Compound  System  Functional  Remark  q for E$_{VBM}$ ≤ E$_F$ ≤ E$_{CBM}$ in a-InGaZn$_4$O$_7$ [e]
Zn_Al near the a-Al$_2$O$_3$/a-InGaZn$_4$O$_7$ interface  z = 2.1 Å into a-Al$_2$O$_3$ (z = 0 at interface 1), bonding neighbors: 4 O  r²SCAN  one site in one model; shallow levels aren't counted  -1